Computed values

Calculations on monoclinic Sn2Ge3 (Cm) with r2SCAN meta-GGA yield a density of states within about 0.4 eV of the Fermi level of 0.044 states/eV per atom.
Calculations on the (010) surface of Ba2CaF6 (Immm) (11.9 Å film) with r²SCAN+SOC yield an electron affinity of 2.7 eV.